Computed values

1. Ba2CrSe4 (Pnma): r²SCAN+rVV10 calculated lowest direct bandgap 0.41 eV